Simulation summary

Within r²SCAN+rVV10, MoO2Cl2 adsorbed on clean ruthenium (0001) surface (1.01 nm² cell) (remark: the adsorbed molecule has a nearly broken bond) is found to have a change in the cell's dipole moment on adsorption (positive if its positive end points outward) of 0.08 e Å, a change in work function on adsorption of -0.19 eV, a zero-point correction to the adsorption energy of 0.00 eV and a harmonic entropy of adsorption (250 °C, 1 bar) of -188 J/(mol K).
Tricarbonyl(1,3-cyclohexadiene)ruthenium adsorbed on bare W(110) (1.13 nm² cell) was studied in r²SCAN+rVV10, where its change in the cell's dipole moment on adsorption (positive if its positive end points outward) equals 0.55 e Å, its change in work function on adsorption equals -0.88 eV, its zero-point correction to the adsorption energy equals -0.07 eV and its harmonic entropy of adsorption (250 °C, 1 bar) equals -263 J/(mol K).